We ran PET-OMAD-S (machine-learned potential) on Cs2GeClBr3 in Immm, no. 71 (under biaxial strain of -3% in the (001) plane) and found that its energy difference ΔE with respect to the unstrained lattice is 10.60 meV per atom and its average in-plane stress (tensile positive) is -1.704 GPa.
When H-phase Ti2AlN (under biaxial strain of +1.5% in the (11-20) plane) is calculated with MACE-MPA-0 (machine-learned potential), the energy difference ΔE with respect to the unstrained lattice is 6.580 meV per atom and the average in-plane stress (tensile positive) is 5.141 GPa.
We ran rigid-ion Morse (force field) on SrCu2O2 in I4_1/amd, no. 141 (under biaxial strain of +2% in the (100) plane) and found that its energy difference ΔE with respect to the unstrained lattice is 5.789 meV per atom and its average in-plane stress (tensile positive) is 3.191 GPa.
When SnPb2TeO4Br2 in Amm2, no. 38 (under biaxial strain of -2.4% in the (100) plane) is calculated with PET-OMat-S (machine-learned potential), the energy difference ΔE with respect to the unstrained lattice is 6.802 meV per atom and the average in-plane stress (tensile positive) is -2.222 GPa.
When C4H20B4Cl2N2O6 in P-1 (+2.4% uniaxial strain along [010], other dimensions held) is calculated with rVV10, the energy difference ΔE with respect to the unstrained lattice is 0.532 meV per atom and the applied uniaxial stress (σ > 0 for tension) is 0.746 GPa.
We ran DFT-PBEsol on Ag3GeF7 in R3m, no. 160 (+3% uniaxial deformation along [11-20]) and found that its energy difference ΔE with respect to the unstrained lattice is 1.124 meV per atom and its applied uniaxial stress (σ > 0 for tension) is 0.906 GPa.
When Ge5Si10C in P3m1, no. 156 (under biaxial strain of +1% in the (0001) plane) is calculated with PET-OMAD-S (machine-learned potential), the energy difference ΔE with respect to the unstrained lattice is 2.370 meV per atom and the average in-plane stress (tensile positive) is 1.886 GPa.
When CrIr3 in Pm-3m, no. 221 ([110], [001] shear strain component = +1.5%) is calculated with PET-OMat-S (machine-learned potential), the energy difference ΔE with respect to the unstrained lattice is 2.519 meV per atom and the shear stress σs is 3.842 GPa.
We ran CHGNet 0.3.0 (machine-learned potential) on YNiCuZn in R3m (-2% uniaxial strain along [11-20]) and found that its energy difference ΔE with respect to the unstrained lattice is 1.248 meV per atom and its applied uniaxial stress (σ > 0 for tension) is -1.145 GPa.
We ran SevenNet-l3i5 (machine-learned potential) on Eu4Sb2O in I4/mmm, no. 139 (under biaxial strain of +2.4% in the (001) plane) and found that its energy difference ΔE with respect to the unstrained lattice is 8.283 meV per atom and its average in-plane stress (tensile positive) is 1.848 GPa.
We ran DFT (r2SCAN) on a two-dimensional (2D) nanosheet of AgSbGa2S5 (biaxially strained in plane by -1%) and found that its energy difference ΔE with respect to the unstrained lattice is 1.761 meV per atom and its mean in-plane 2D stress (positive = tensile) is -1.603 N/m.
When CsCl-type RhIn in Pm-3m, no. 221 (under biaxial strain of +1.5% in the (001) plane) is calculated with PET-OMAD-S (machine-learned potential), the energy difference ΔE with respect to the unstrained lattice is 2.048 meV per atom and the average in-plane stress (tensile positive) is 1.687 GPa.
We ran GFN1-xTB (tight binding) on Pb4Bi4Se5Te5 in Pm, no. 6 (under biaxial strain of +0.8% in the (001) plane) and found that its energy difference ΔE with respect to the unstrained lattice is 0.738 meV per atom and its average in-plane stress (tensile positive) is 0.515 GPa.
We ran MACE-MPA-0 (machine-learned potential) on MgZnSn2P4O16 in C2/m, no. 12 (under biaxial strain of +3% in the (001) plane) and found that its energy difference ΔE with respect to the unstrained lattice is 15.44 meV per atom and its average in-plane stress (tensile positive) is 6.300 GPa.
We ran PET-OMAD-S (machine-learned potential) on Ba5Ga5Sn in P-6m2, no. 187 (+3.6% (0001) biaxial strain, out-of-plane dimension fixed) and found that its energy difference ΔE with respect to the unstrained lattice is 13.34 meV per atom and its average in-plane stress (tensile positive) is 1.779 GPa.
When ZnCdHg3S2Te3 in Pm (+0.5% biaxial strain in the (001) plane) is calculated with DFT-PBEsol, the energy difference ΔE with respect to the unstrained lattice is 0.308 meV per atom and the average in-plane stress (tensile positive) is 0.402 GPa.
We ran CHGNet 0.3.0 (machine-learned potential) on high-temperature BaSiO3 (under biaxial strain of -3.6% in the (100) plane) and found that its energy difference ΔE with respect to the unstrained lattice is 13.75 meV per atom and its average in-plane stress (tensile positive) is -3.748 GPa.
We ran SevenNet-l3i5 (machine-learned potential) on Rh4Sb4SeS3 in R3, no. 146 (+3% (0001) biaxial strain, out-of-plane dimension fixed) and found that its energy difference ΔE with respect to the unstrained lattice is 23.91 meV per atom and its average in-plane stress (tensile positive) is 6.178 GPa.
We ran DFT (r2SCAN) on V5CoSi2 in P-4m2, no. 115 (+3.6% strain along [110], no Poisson relaxation) (remark: doubtful) and found that its energy difference ΔE with respect to the unstrained lattice is 17.60 meV per atom.
We ran DFT (r2SCAN) on D019 Ti3Al (+2.4% (10-10) biaxial strain, out-of-plane dimension fixed) and found that its energy difference ΔE with respect to the unstrained lattice is 16.18 meV per atom and its average in-plane stress (tensile positive) is 6.247 GPa.
When MgZr2Pt9 in P4/mmm, no. 123 (under biaxial strain of +2% in the (110) plane) is calculated with EAM (force field), the energy difference ΔE with respect to the unstrained lattice is 3.036 meV per atom and the average in-plane stress (tensile positive) is 1.668 GPa.
When L21 FeCo2Ge (under biaxial strain of -1% in the (110) plane) is calculated with SevenNet-l3i5 (machine-learned potential), the energy difference ΔE with respect to the unstrained lattice is 1.596 meV per atom and the average in-plane stress (tensile positive) is -2.166 GPa.
We ran SevenNet-l3i5 (machine-learned potential) on MgGa2SnN4 in Pmm2 (-3.6% uniaxial strain along [010]) and found that its energy difference ΔE with respect to the unstrained lattice is 10.79 meV per atom and its applied uniaxial stress (σ > 0 for tension) is -7.507 GPa.
We ran PBEsol+D3(BJ) on rock-salt ZnO in Fm-3m (-1.5% uniaxial strain along [111], other dimensions held) and found that its energy difference ΔE with respect to the unstrained lattice is 2.252 meV per atom and its applied uniaxial stress (σ > 0 for tension) is -4.775 GPa.